DFT results

Within r2SCAN, LiCa2Pt4Si3 (P-4m2, no. 115) is found to have a mean Li Bader volume of 3.0 Å3, a mean Ca Bader volume of 13.0 Å3, a mean Pt Bader volume of 26.3 Å3 and a mean Si Bader volume of 13.1 Å3. Within r2SCAN+rVV10, C2HCl5 (P21/c) is found to have an electron mass parallel to the b-axis of 2.3 m_e, an electron effective mass along a direction 20° from [100] of 2.7 m_e and an effective mass of electrons in the [101] direction of 3.7 m_e.